Computed values

platinum palladium silicide (Pt4Pd3Si) (space group I4/mmm, #139) / GGA-PBEsol / lowest optical-branch frequency at the BZ center (negative for an imaginary mode): 74.29 cm^-1
As2SSe2 (space group R-3m, #166) / r2SCAN+D3(BJ) / lowest optical-branch frequency at the BZ center (negative for an imaginary mode): 59.55 cm^-1
SSr2Te (space group P4/mmm, #123), lattice fixed to that of Ba2STe / GGA-PBEsol / lowest optical-branch frequency at the BZ center (negative for an imaginary mode): -57.97 cm^-1
cesium gold chloride (Cs2AuCl) (space group Cmcm, #63) / PET-MAD-S 1.6 (machine-learned potential) / lowest optical-branch frequency at the BZ center (negative for an imaginary mode): 13.38 cm^-1
potassium indium sulfide (KInS) (space group P2_1/m, #11) / HSE06 / lowest optical-branch frequency at the BZ center (negative for an imaginary mode): 51.72 cm^-1
B1 NY, biaxial ε_∥ = +1.5%, (001) plane / r²SCAN / lowest optical-branch frequency at the BZ center (negative for an imaginary mode): 143.8 cm^-1
intermetallic NbNiSn (space group F-43m, #216), 4.5 GPa / MACE-MPA-0 (machine-learned potential) / lowest optical-branch frequency at the BZ center (negative for an imaginary mode): 207.2 cm^-1
L21 Co2SiTi / HSE06 / lowest optical-branch frequency at the BZ center (negative for an imaginary mode): 249.7 cm^-1
intermetallic Mg2PtRhCu4 (space group I4/mmm, #139) / HSEsol / lowest optical-branch frequency at the BZ center (negative for an imaginary mode): 84.00 cm^-1
ClF3PdRb2 (space group Amm2, #38), shear strain of +2.25% between the [001] and [010] directions / SevenNet-l3i5 (machine-learned potential) / lowest optical-branch frequency at the BZ center (negative for an imaginary mode): 54.17 cm^-1
cesium rubidium sodium selenide (CsRbNa2Se2) (space group P4mm, #99) / GGA-PBEsol / lowest optical-branch frequency at the BZ center (negative for an imaginary mode): 54.33 cm^-1 / orientationally averaged electronic relative permittivity ε_r,∞: 4.128 / average lattice thermal conductivity at 300 K: 0.984 W/m·K / basal-plane (⊥ c) lattice thermal conductivity at T = 300 K: 1.117 W/m·K / c-axis lattice thermal conductivity at 300 K: 0.719 W/m·K / κ_l,avg (300 K, no isotope scattering): 0.987 W/m·K
Pd7Cd (space group Fm-3m), +2.4% uniaxial strain along [110] / HSE06 / lowest optical-branch frequency at the BZ center (negative for an imaginary mode): 80.89 cm^-1
palladium platinum germanide (PdPt7Ge2) (space group Cm, #8) / r²SCAN / lowest optical-branch frequency at the BZ center (negative for an imaginary mode): 48.88 cm^-1
B1 AlN, ε_biax = -3.6% in the (001) plane, all other strains zero / AM05 / lowest optical-branch frequency at the BZ center (negative for an imaginary mode): 443.9 cm^-1 / orientationally averaged electronic relative permittivity ε_r,∞: 4.949 / directionally averaged long-wavelength refractive index: 2.225 / refractive index difference n_e − n_o: 0.039; vs experimental value: unstrained AlN (P63mc): electronic permittivity 4.6; unstrained AlN (wurtzite, P63mc): refractive index 2.15 (300 K, infrared)
As3PSi2Zn2 (space group C2, #5), ε_biax = +3% in the (001) plane, all other strains zero / GGA-PBEsol / lowest optical-branch frequency at the BZ center (negative for an imaginary mode): 82.51 cm^-1
β-BW (space group Cmcm, #63), uniaxial strain ε = +1% along [001] / GGA-PBEsol / lowest optical-branch frequency at the BZ center (negative for an imaginary mode): 158.6 cm^-1
MgCd2Zn2Se5 (space group Imm2) / GGA-PBEsol / lowest optical-branch frequency at the BZ center (negative for an imaginary mode): 34.28 cm^-1
rock-salt InTe, uniaxial strain ε = -2% along [111] / HSE06 / lowest optical-branch frequency at the BZ center (negative for an imaginary mode): 79.10 cm^-1
spinel MgO4V2 (space group Fd-3m, #227) / MACE-MPA-0 (machine-learned potential) (remark: not the ground state) / lowest optical-branch frequency at the BZ center (negative for an imaginary mode): 54.09 cm^-1
LaInSi2 (space group P-3m1), -4.5% biaxial strain in the (11-20) plane / r²SCAN / lowest optical-branch frequency at the BZ center (negative for an imaginary mode): 63.01 cm^-1
CuInSiS4 (space group I-4), +1% biaxial strain in the (001) plane, other dimensions held / GGA-PBEsol / lowest optical-branch frequency at the BZ center (negative for an imaginary mode): 83.16 cm^-1 / orientationally averaged electronic relative permittivity ε_r,∞: 7.216 / directionally averaged long-wavelength refractive index: 2.686
CdHgZn2Se4 (space group P3m1), +4.5% shear strain between [11-20] and [1-100] / HSE06 / lowest optical-branch frequency at the BZ center (negative for an imaginary mode): 24.39 cm^-1
Zn2Cd3S3Se2 (space group R3m) / MACE-MPA-0 (machine-learned potential) / lowest optical-branch frequency at the BZ center (negative for an imaginary mode): 24.19 cm^-1
AsBaBiMg2 (space group P3m1, #156) / r²SCAN / lowest optical-branch frequency at the BZ center (negative for an imaginary mode): 69.29 cm^-1 / average lattice thermal conductivity at 300 K: 3.436 W/m·K / basal-plane (⊥ c) lattice thermal conductivity at T = 300 K: 3.639 W/m·K / c-axis lattice thermal conductivity at 300 K: 3.029 W/m·K / κ_l,avg (300 K, no isotope scattering): 3.457 W/m·K